Calculated properties

crystal  method  remark  E_ads(step foot) relative to the gas-phase atom (negative = exothermic) [eV]
a single Mo adatom at an A step (with a square microfacet) of Pt(111)  RPBE  the same calculation in r2SCAN+rVV10 missed its lab check on metal adatoms; the adatom is metastable, as it's lower once it enters or rearranges the surface; functionals disagree on its spin  -5.339
isolated Sb(ads) at step B (triangular microfacet) of Rh(111)  GGA-PBEsol  not checked against measurements  -5.785
stepped V(110) surface with a single Ta adatom at a close-packed step  r2SCAN+rVV10  this method missed its lab check on metal adatoms; the adatom is metastable, as it's lower once it enters or rearranges the surface  -7.485
a single Ir adatom at a B step (with a triangular microfacet) of Ag(111)  RPBE  the same calculation in r2SCAN+rVV10 missed its lab check on metal adatoms; the adatom is metastable, as it's lower once it enters or rearranges the surface; functionals disagree on its spin  -3.624